Q: What does r2SCAN+rVV10 give for rhombohedral Ge₅Si₈C (R3m)?
A: The D(E) averaged from about 0.4 eV below to about 0.4 eV above E_F is 0.052 states/eV per atom.

Q: What does PBEsol give for monoclinic Zn₂NiIr₂OsTa₂ (C2)?
A: The D(E) averaged from about 0.4 eV below to about 0.4 eV above E_F is 0.441 states/eV per atom.

Task: estimate the PBEsol result for orthorhombic CoZrGe (Pnma) (+0.5% (001) biaxial strain).
Answer: D(E) averaged from about 0.4 eV below to about 0.4 eV above E_F 0.724 states/eV per atom, elastic strain energy 0.633 meV/atom and mean biaxial stress (tension positive) 1.284 GPa

Q: What does HSE06+D3(BJ) give for monoclinic Re₂Mo₂S₅TeSe₂ (Pm)?
A: The D(E) averaged from about 0.4 eV below to about 0.4 eV above E_F is 0.308 states/eV per atom.

Q: What does PBEsol give for triclinic Fe₉O₁₀ (P1̄) (remark: not the ground state)?
A: The D(E) averaged from about 0.4 eV below to about 0.4 eV above E_F is 0.715 states/eV per atom, the electron spin polarization in an energy window around E_F is -53.75 % and the largest on-site spin moment is 3.618 Bohr magnetons.

Task: estimate the rev-vdW-DF2 result for monoclinic WNbSe₅ (P2₁/m) (+2.4% (100) biaxial strain).
Answer: D(E) averaged from about 0.4 eV below to about 0.4 eV above E_F 0.236 states/eV per atom, elastic strain energy 10.29 meV/atom and mean biaxial stress (tension positive) 3.133 GPa

Task: estimate the r2SCAN+D3(BJ) result for triclinic InSbSe₄ (P1).
Answer: D(E) averaged from about 0.4 eV below to about 0.4 eV above E_F 0.344 states/eV per atom

Q: What does SCAN+rVV10 give for Fe14CoPt (I4/mmm)?
A: The D(E) averaged from about 0.4 eV below to about 0.4 eV above E_F is 0.567 states/eV per atom, the electron spin polarization in an energy window around E_F is -33.10 % and the largest on-site spin moment is 2.713 Bohr magnetons.